First-principles data

When near-interface Al_Si in the SiO2/Si3N4 system (site with 1 N and 3 O neighbors in amorphous SiO2, 1.1 Å away from interface 2) is calculated with DFT-r2SCAN (remark: one site in one model; shallow levels aren't counted), the stable charge state q for any EF in the a-Si3N4 gap is -1 e.